Calculations on BaLu4O8Pb (Amm2, no. 38) with HSE06 (remark: doubtful: the cell and its end members may not have kept one structure) yield a ΔH_mix relative to BaLu2O4 (Cmcm) and PbLu2O4 (Cmcm) of 0.338 meV atom⁻¹.